Relaxed structures from a DFT study of Zr(CH3O)(MeCp)2(CH2) adsorbed on Si-terminated ZrSi2(021) (axes c < a < b)

They can include metastable forms and reference structures, such as a clean host or a free molecule. Learned potentials proposed many of the starting structures, and made any amorphous part.

A slab (C14H19OSi60Zr31), relaxed in rev-vdW-DF2 with the first 50 atoms held:
125
Lattice="12.395 0 0 -1.3933 12.3164 0 0 0 27.5" pbc="T T F"
Si 7.082 2.377 6
Si 4.324 4.841 6
Si 1.566 7.304 6
Si 11.204 9.767 6
Si 8.446 12.23 6
Si 2.045 2.289 6.352
Si 11.682 4.753 6.352
Si 8.925 7.216 6.352
Si 6.167 9.679 6.352
Si 3.409 12.143 6.352
Zr 0.223 0.25 7.045
Zr 9.861 2.713 7.045
Zr 7.103 5.177 7.045
Zr 4.345 7.64 7.045
Zr 1.588 10.103 7.045
Zr 7.454 0.019 7.301
Zr 4.696 2.482 7.301
Zr 1.939 4.946 7.301
Zr -0.819 7.409 7.301
Zr 8.818 9.872 7.301
Si 2.875 0.443 7.993
Si 0.117 2.906 7.993
Si 9.754 5.369 7.993
Si 6.997 7.833 7.993
Si 4.239 10.296 7.993
Si 10.233 0.355 8.345
Si 7.476 2.818 8.345
Si 4.718 5.282 8.345
Si 1.96 7.745 8.345
Si -0.797 10.208 8.345
Si 5.992 1.158 9.291
Si 3.235 3.621 9.291
Si 0.477 6.085 9.291
Si 10.114 8.548 9.291
Si 7.357 11.011 9.291
Si 0.956 1.07 9.642
Si 10.593 3.533 9.642
Si 7.835 5.997 9.642
Si 5.078 8.46 9.642
Si 2.32 10.923 9.642
Zr 8.771 1.494 10.335
Zr 6.014 3.957 10.335
Zr 3.256 6.421 10.335
Zr 0.499 8.884 10.335
Zr 10.136 11.347 10.335
Zr 3.607 1.263 10.591
Zr 0.849 3.726 10.591
Zr 10.487 6.189 10.591
Zr 7.729 8.653 10.591
Zr 4.971 11.116 10.591
Si 11.445 1.704 11.264
Si 8.667 4.169 11.262
Si 5.913 6.622 11.274
Si 3.16 9.084 11.268
Si 0.414 11.554 11.264
Si 0.881 6.54 11.648
Si 10.523 8.996 11.649
Si 7.744 11.448 11.64
Si 6.387 1.616 11.663
Si 3.637 4.065 11.669
Si 2.153 2.422 12.59
Si 11.812 4.883 12.582
Si 9.055 7.356 12.591
Si 6.297 9.822 12.604
Si 3.524 12.287 12.599
Si 9.459 2.305 13.017
Si 6.712 4.726 13.024
Si 3.956 7.208 13.011
Si 1.222 9.664 13.006
Si 10.874 12.132 12.988
Zr 7.614 0.22 13.641
Zr 2.107 5.151 13.616
Zr -0.639 7.601 13.627
Zr 9.001 10.051 13.626
Zr 4.849 2.676 13.671
Zr 9.402 4.979 13.849
Zr 2.522 0.069 13.881
Zr 6.642 7.435 13.867
Zr 3.891 9.901 13.866
Zr -0.202 2.489 13.965
Si 10.352 0.46 14.397
Si -0.658 10.329 14.444
Si 4.861 5.448 14.523
Si 2.112 7.91 14.541
Si 7.621 2.987 14.564
Si 5.119 0.162 14.933
Si -0.401 5.106 14.895
Si 9.226 7.548 14.928
Si 6.473 10.014 14.943
Si 2.339 2.693 15.082
C 11.11 1.387 15.906
H 10.265 2.014 16.228
H 1.133 11.745 16.421
H 11.173 0.52 16.601
O 2.346 3.029 16.874
H 10.477 4.119 17.022
H 10.994 11.117 17.014
H 4.196 3.951 17.105
H 2.787 5.038 17.261
C 0.575 12.105 17.287
H 4.313 1.422 17.544
Zr 0.505 1.975 17.467
C 3.17 4.03 17.494
C -0.746 11.732 17.63
H 0.465 5.158 17.677
H 8.953 2.018 17.885
C 11.101 3.801 17.854
C -0.042 4.35 18.201
C 2.538 0.515 18.371
C 3.957 0.966 18.479
H 3.174 3.869 18.58
H 4.608 0.099 18.678
C 9.488 2.003 18.845
C 10.779 2.761 18.776
C -1.031 12.271 18.907
H 9.637 0.953 19.138
H 4.094 1.684 19.3
C 0.443 3.641 19.335
C 1.539 0.626 19.362
H 10.441 12.131 19.465
H 8.824 2.461 19.595
C 11.851 2.687 19.698
H 1.369 3.833 19.871
H 1.672 1.114 20.326
H 11.899 2.013 20.549

A slab (C14H19OSi60Zr31), relaxed in rev-vdW-DF2 with the first 50 atoms held:
125
Lattice="12.395 0 0 -1.3933 12.3164 0 0 0 27.5" pbc="T T F"
Si 7.082 2.377 6
Si 4.324 4.841 6
Si 1.566 7.304 6
Si 11.204 9.767 6
Si 8.446 12.23 6
Si 2.045 2.289 6.352
Si 11.682 4.753 6.352
Si 8.925 7.216 6.352
Si 6.167 9.679 6.352
Si 3.409 12.143 6.352
Zr 0.223 0.25 7.045
Zr 9.861 2.713 7.045
Zr 7.103 5.177 7.045
Zr 4.345 7.64 7.045
Zr 1.588 10.103 7.045
Zr 7.454 0.019 7.301
Zr 4.696 2.482 7.301
Zr 1.939 4.946 7.301
Zr -0.819 7.409 7.301
Zr 8.818 9.872 7.301
Si 2.875 0.443 7.993
Si 0.117 2.906 7.993
Si 9.754 5.369 7.993
Si 6.997 7.833 7.993
Si 4.239 10.296 7.993
Si 10.233 0.355 8.345
Si 7.476 2.818 8.345
Si 4.718 5.282 8.345
Si 1.96 7.745 8.345
Si -0.797 10.208 8.345
Si 5.992 1.158 9.291
Si 3.235 3.621 9.291
Si 0.477 6.085 9.291
Si 10.114 8.548 9.291
Si 7.357 11.011 9.291
Si 0.956 1.07 9.642
Si 10.593 3.533 9.642
Si 7.835 5.997 9.642
Si 5.078 8.46 9.642
Si 2.32 10.923 9.642
Zr 8.771 1.494 10.335
Zr 6.014 3.957 10.335
Zr 3.256 6.421 10.335
Zr 0.499 8.884 10.335
Zr 10.136 11.347 10.335
Zr 3.607 1.263 10.591
Zr 0.849 3.726 10.591
Zr 10.487 6.189 10.591
Zr 7.729 8.653 10.591
Zr 4.971 11.116 10.591
Si 11.427 1.704 11.262
Si 8.671 4.16 11.272
Si 5.918 6.62 11.269
Si 3.166 9.082 11.26
Si 0.405 11.556 11.259
Si 10.502 8.987 11.644
Si 6.407 1.622 11.662
Si 3.65 4.082 11.661
Si 0.889 6.538 11.655
Si 7.763 11.472 11.659
Si 2.183 2.443 12.595
Si 11.818 4.899 12.594
Si 9.054 7.36 12.6
Si 6.294 9.827 12.582
Si 3.55 12.3 12.602
Si 9.471 2.276 13.02
Si 6.715 4.74 13.016
Si 3.965 7.201 13.01
Si 1.222 9.666 12.995
Si 10.823 12.149 13.007
Zr 7.631 0.214 13.647
Zr 2.116 5.146 13.643
Zr -0.636 7.593 13.639
Zr 8.975 10.072 13.65
Zr 4.87 2.676 13.656
Zr -0.238 2.517 13.848
Zr 3.889 9.9 13.85
Zr 2.519 0.047 13.887
Zr 9.405 4.974 13.868
Zr 6.646 7.44 13.867
Si 7.627 2.989 14.542
Si 4.872 5.452 14.54
Si 2.127 7.905 14.521
Si -0.701 10.303 14.461
Si 10.38 0.538 14.557
Si 5.122 0.156 14.938
Si 2.341 2.653 14.927
Si -0.409 5.086 14.932
Si 9.224 7.552 14.936
Si 6.453 10.013 14.912
H 1.22 0.022 15.928
C 0.059 11.253 15.909
H 1.125 11.051 16.13
H -0.344 7.817 16.73
H 0.476 1.574 17.139
H 1.884 9.227 17.286
H 7.838 11.248 17.394
H 3.238 0.854 17.481
O 9.646 10.258 17.597
C -0.127 8.322 17.671
H 7.732 9.481 17.651
C 8.289 10.393 17.931
H 9.59 7.551 18.012
C 1.049 9.069 17.967
Zr -0.906 10.748 18.033
C 0.439 1.007 18.069
H 10.647 0.705 18.341
C 3.006 0.938 18.554
C 11.659 0.572 18.715
C 1.572 0.615 18.847
H 3.238 1.975 18.848
C 11.441 8.293 18.821
C 10.148 7.557 18.959
H 8.162 10.556 19.017
H 3.69 0.276 19.105
H 10.333 6.507 19.241
C 0.942 9.536 19.291
H 9.507 8.003 19.733
C -0.312 9.085 19.812
H 1.683 10.131 19.819
C 10.649 12.194 19.893
C -0.326 12.249 19.983
H 9.979 11.728 20.614
H -0.688 9.261 20.818
H 0.275 11.84 20.791

A slab (C14H19OSi60Zr31), relaxed in rev-vdW-DF2 with the first 50 atoms held:
125
Lattice="12.395 0 0 -1.3933 12.3164 0 0 0 27.5" pbc="T T F"
Si 7.082 2.377 6
Si 4.324 4.841 6
Si 1.566 7.304 6
Si 11.204 9.767 6
Si 8.446 12.23 6
Si 2.045 2.289 6.352
Si 11.682 4.753 6.352
Si 8.925 7.216 6.352
Si 6.167 9.679 6.352
Si 3.409 12.143 6.352
Zr 0.223 0.25 7.045
Zr 9.861 2.713 7.045
Zr 7.103 5.177 7.045
Zr 4.345 7.64 7.045
Zr 1.588 10.103 7.045
Zr 7.454 0.019 7.301
Zr 4.696 2.482 7.301
Zr 1.939 4.946 7.301
Zr -0.819 7.409 7.301
Zr 8.818 9.872 7.301
Si 2.875 0.443 7.993
Si 0.117 2.906 7.993
Si 9.754 5.369 7.993
Si 6.997 7.833 7.993
Si 4.239 10.296 7.993
Si 10.233 0.355 8.345
Si 7.476 2.818 8.345
Si 4.718 5.282 8.345
Si 1.96 7.745 8.345
Si -0.797 10.208 8.345
Si 5.992 1.158 9.291
Si 3.235 3.621 9.291
Si 0.477 6.085 9.291
Si 10.114 8.548 9.291
Si 7.357 11.011 9.291
Si 0.956 1.07 9.642
Si 10.593 3.533 9.642
Si 7.835 5.997 9.642
Si 5.078 8.46 9.642
Si 2.32 10.923 9.642
Zr 8.771 1.494 10.335
Zr 6.014 3.957 10.335
Zr 3.256 6.421 10.335
Zr 0.499 8.884 10.335
Zr 10.136 11.347 10.335
Zr 3.607 1.263 10.591
Zr 0.849 3.726 10.591
Zr 10.487 6.189 10.591
Zr 7.729 8.653 10.591
Zr 4.971 11.116 10.591
Si 0.404 11.565 11.248
Si 11.427 1.698 11.268
Si 8.673 4.154 11.271
Si 5.918 6.62 11.264
Si 3.172 9.087 11.254
Si 0.864 6.509 11.645
Si 10.488 8.98 11.637
Si 6.409 1.624 11.659
Si 3.645 4.072 11.658
Si 7.765 11.472 11.657
Si 2.178 2.427 12.596
Si 11.799 4.871 12.582
Si 9.021 7.344 12.574
Si 6.301 9.829 12.584
Si 3.542 12.296 12.559
Si 9.473 2.265 13.025
Si 6.714 4.725 13.006
Si 1.206 9.697 13.023
Si 10.817 12.149 13.006
Si 3.982 7.183 13.069
Zr 7.636 0.217 13.642
Zr 4.871 2.668 13.648
Zr 2.108 5.112 13.642
Zr -0.687 7.574 13.617
Zr 8.978 10.065 13.645
Zr 2.522 0.048 13.828
Zr 6.625 7.433 13.845
Zr 3.903 9.926 13.775
Zr -0.232 2.497 13.852
Zr 9.395 4.971 13.862
Si 1.988 7.842 14.437
Si 7.627 2.982 14.54
Si 4.895 5.4 14.544
Si -0.691 10.3 14.464
Si 10.387 0.514 14.562
Si 5.127 0.147 14.873
Si 2.339 2.624 14.938
Si -0.422 5.053 14.912
Si 9.17 7.543 14.904
Si 6.454 10.012 14.922
C 0.033 11.105 16.041
H 0.952 11.75 15.961
O 2.273 8.386 16.207
H 11.456 7.344 16.38
H -0.753 11.759 16.459
H 3.29 6.589 16.605
H 4.318 8.053 16.588
C 3.337 7.652 16.886
H 3.95 0.19 17.111
H 10.236 9.638 17.114
C -0.791 7.88 17.315
H 1.147 5.826 17.438
Zr 0.996 9.648 17.57
H 4.122 10.38 17.584
C 10.946 9.072 17.714
C 2.425 11.787 17.918
H 1.532 1.061 18.039
H 3.2 7.746 17.972
C 3.251 10.671 18.171
C 0.779 6.125 18.43
C 0.032 7.422 18.381
H 0.103 5.324 18.77
C 1.392 11.843 18.892
C 1.76 0.611 19.016
C -1.013 9.381 19.023
H 1.626 6.162 19.13
C 2.736 10.011 19.322
C -0.102 8.363 19.433
H 0.821 0.246 19.456
H 11.067 10.237 19.615
H 2.137 1.416 19.668
H 3.157 9.135 19.811
C 1.605 10.749 19.77
H 0.393 8.291 20.4
H 1.011 10.53 20.654

A slab (C14H19OSi60Zr31), relaxed in rev-vdW-DF2 with the first 50 atoms held:
125
Lattice="12.395 0 0 -1.3933 12.3164 0 0 0 27.5" pbc="T T F"
Si 7.082 2.377 6
Si 4.324 4.841 6
Si 1.566 7.304 6
Si 11.204 9.767 6
Si 8.446 12.23 6
Si 2.045 2.289 6.352
Si 11.682 4.753 6.352
Si 8.925 7.216 6.352
Si 6.167 9.679 6.352
Si 3.409 12.143 6.352
Zr 0.223 0.25 7.045
Zr 9.861 2.713 7.045
Zr 7.103 5.177 7.045
Zr 4.345 7.64 7.045
Zr 1.588 10.103 7.045
Zr 7.454 0.019 7.301
Zr 4.696 2.482 7.301
Zr 1.939 4.946 7.301
Zr -0.819 7.409 7.301
Zr 8.818 9.872 7.301
Si 2.875 0.443 7.993
Si 0.117 2.906 7.993
Si 9.754 5.369 7.993
Si 6.997 7.833 7.993
Si 4.239 10.296 7.993
Si 10.233 0.355 8.345
Si 7.476 2.818 8.345
Si 4.718 5.282 8.345
Si 1.96 7.745 8.345
Si -0.797 10.208 8.345
Si 5.992 1.158 9.291
Si 3.235 3.621 9.291
Si 0.477 6.085 9.291
Si 10.114 8.548 9.291
Si 7.357 11.011 9.291
Si 0.956 1.07 9.642
Si 10.593 3.533 9.642
Si 7.835 5.997 9.642
Si 5.078 8.46 9.642
Si 2.32 10.923 9.642
Zr 8.771 1.494 10.335
Zr 6.014 3.957 10.335
Zr 3.256 6.421 10.335
Zr 0.499 8.884 10.335
Zr 10.136 11.347 10.335
Zr 3.607 1.263 10.591
Zr 0.849 3.726 10.591
Zr 10.487 6.189 10.591
Zr 7.729 8.653 10.591
Zr 4.971 11.116 10.591
Si 11.428 1.703 11.263
Si 8.67 4.16 11.269
Si 5.917 6.62 11.27
Si 3.165 9.083 11.263
Si 0.406 11.556 11.261
Si 10.507 8.984 11.642
Si 6.404 1.622 11.661
Si 3.649 4.083 11.661
Si 0.889 6.539 11.657
Si 7.76 11.471 11.654
Si 2.184 2.445 12.603
Si 11.818 4.898 12.595
Si 9.053 7.357 12.593
Si 6.295 9.829 12.593
Si 3.546 12.296 12.594
Si 9.468 2.283 13.01
Si 6.712 4.741 13.018
Si 3.961 7.202 13.013
Si 1.212 9.669 13.004
Si 10.835 12.149 13.005
Zr 7.632 0.215 13.643
Zr 2.115 5.144 13.644
Zr -0.639 7.59 13.647
Zr 8.98 10.072 13.637
Zr 4.869 2.677 13.654
Zr 3.89 9.899 13.85
Zr 2.524 0.046 13.893
Zr -0.238 2.515 13.855
Zr 9.404 4.972 13.865
Zr 6.645 7.441 13.867
Si 10.374 0.536 14.524
Si 7.627 2.988 14.54
Si 4.869 5.454 14.543
Si 2.115 7.906 14.519
Si -0.71 10.31 14.488
Si 5.132 0.162 14.923
Si 2.338 2.647 14.941
Si -0.411 5.086 14.932
Si 9.222 7.537 14.924
Si 6.468 10.017 14.929
C 0.136 11.189 15.933
H 1.237 11.029 15.968
H -0.134 12.254 16.104
H 9.452 10.001 16.568
H 2.98 9.366 17.009
H 1.346 6.982 17.224
H 11.311 0.228 17.341
H 3.651 0.151 17.446
C 9.738 10.321 17.569
H 4.274 10.349 17.719
H 10.087 7.5 17.814
O 0.199 8.551 17.9
C 3.372 9.765 17.962
C 9.98 11.665 17.982
C 0.803 7.307 18.129
Zr -0.178 10.433 18.183
C 1.923 11.907 18.319
H 0.042 6.543 18.37
H 3.679 8.902 18.57
H 8.583 7.754 18.721
C 9.661 7.983 18.706
C 9.883 9.462 18.683
C 2.37 10.609 18.688
H 1.525 7.364 18.965
C 2.393 0.055 19.291
H 1.898 1.024 19.287
C 10.295 11.639 19.354
H 10.116 7.525 19.596
C 10.278 10.277 19.781
C 1.698 10.272 19.894
H 11.924 0.184 19.973
C 0.862 11.355 20.273
H 1.813 9.335 20.438
H 10.47 9.917 20.791
H 0.245 11.402 21.166
